Formula & System & Theory & Remark & q_Bader of the reacting W atom at the transition state [e] & q_Bader of the reacting O atom at the transition state [e] & q_Bader of the reacting Hf atom at the transition state [e] & q_Bader of the reacting Cl atom at the transition state [e] \\
\hline
clean W(110) & reaction [CH3O3S]* + HfCl4 → Cl* + [CH3O3S]HfCl3* at a full inhibitor layer of methanesulfonic acid (bound by MeSO3H → CH3SO3* + ½ H2; 6.1 per nm²), less one molecule per cell,, 1.48 nm² cell & r²SCAN+rVV10 & an unconfirmed saddle & 0.07 & -1.39 & 2.57 & -0.69 \\